LDA run on As2 Be1 Ge1 in No. 160, (11-20) facet, 3.8 Å thick film finished: ionisation energy = 5.5 eV
PBEsol run on SnGe2S3 in P3m1 finished: a-axis length = 3.848 angstrom, c-axis length = 9.694 angstrom
PBEsol run on ordered Zr0.5Ti0.5Si2 in No. 59, (010) facet, 5.4 Å thick film finished: WF = 4.3 eV
r2SCAN+rVV10 run on Li1 Se1 in No. 194 finished: computed electronic band gap = 0.4 eV
LDA run on MnCr2S4 in I41/amd, Bi substituting for Mn, 1 in 4 finished: a-axis length = 6.976 angstrom, mean dopant–neighbour distance over the 4 closest atoms = 2.581 angstrom, per-atom volume change ΔV/V0 = 5.671 %
PBEsol run on In3As2Sb in P3m1, neutral In-on-As antisite (site 1 of 2), 24-atom cell, from the pure elements (remark: doubtful) finished: formation energy E_f = 1.6 eV
PBEsol run on cesium strontium bromide (CsSrBr3) in No. 62, (001) facet, 8.1 Å thick film finished: conduction band minimum below the vacuum level = 2.2 eV
rev-vdW-DF2 run on GST-124 (GeSb2Te4) in No. 160 finished: a-axis length = 4.282 angstrom, c-axis length = 41.22 angstrom, calculated density = 6.289 g/cm3, avg. NN distance rNN = 2.993 angstrom, average spacing between adjacent layers = 13.74 angstrom; vs expt.: GeSb2Te4 (stable, layered, R-3m): density 6.467 g/cm³ (calculated from lattice parameters)
HSE06@PBE run on barium metaantimonate (BaSb2O6) in No. 162 finished: computed max. energy gap near EF = 4.735 eV, computed energy gap between occupied and unoccupied states = 4.735 eV
PBEsol run on C7 Nb2 Ta5 in No. 12 finished: electronic density of states near the Fermi level (within about 0.4 eV) = 0.329 states/eV per atom
PBEsol run on Al1 In1 N1 Sb1 in No. 156 (remark: doubtful) finished: mean carrier speed at the Fermi energy = 4.646 10⁵ m/s
PBE run on I2 Li4 Pb1 Se2 in No. 123, Pb_Se^0 center, relative to the pure elements, supercell of 36 atoms (remark: doubtful: it includes the strain energy of another functional's geometry) finished: formation energy E_f = 4.3 eV
LDA run on S1 Se1 W1 in No. 8, atomically thin sheet, layer count 2 finished: cleavage energy = 0.3 J/m2
PBEsol run on boron nitride (BN) in No. 187, atomically thin sheet, 1 layer thick finished: ionisation energy = 5.9 eV
LDA run on Rh4 Ru3 in No. 12 finished: electronic density of states near the Fermi level (within about 0.2 eV) = 1.106 states/eV per atom
r2SCAN run on AgAl in P-6m2, (11-20) surface, 10.4 Å film (remark: doubtful) finished: electronic density of states near the Fermi level (within about 0.2 eV) = 0.269 states/eV per atom
MACE-MPA-0 (machine-learned potential) run on ordered ZnSe0.5S0.5 in No. 3 finished: mean atomic volume = 20 Å3/atom
PBE run on WMoSe4 in P-6m2, As substituting for Se (next to 3 Mo), 1 in 16 (remark: doubtful) finished: net μ_spin per cell = 0.000 μB, maximum site-projected spin moment = 0.000 μB
PBE+D3(BJ) run on ordered Sn0.5Ge0.5S2 in No. 10, atomically thin sheet, layer count 2 finished: cleavage energy = 0.3 J/m2
AM05 run on Al3 As1 P2 in No. 156, (11-20) facet, 9.9 Å thick film finished: ionisation energy = 5.3 eV
r2SCAN run on ilmenite-type LN in No. 148, V_Nb^0 center, 40 atoms/cell finished: net μ_spin per cell = 5 μB, maximum site-projected spin moment = 0.868 μB
PBEsol run on ordered Si0.5Ge2.5N4 in No. 6, S_N center (site 1 of 8), site fraction 1/16 finished: ΔE_sub = 3.1 eV
r2SCAN run on Ag2 Li3 in No. 123, (110) facet, 8.9 Å thick film finished: WF = 3.4 eV
r2SCAN run on Hf1 O8 Ti1 Zr2 in No. 21, N_O center (next to 1 Hf and 2 Zr), doped with 4.17% nitrogen finished: a-axis length = 5.588 angstrom, cell length b = 10.41 angstrom, c-axis length = 5.598 angstrom, mean dopant–neighbour distance over the 3 closest atoms = 2.130 angstrom, per-atom volume change ΔV/V0 = 0.512 %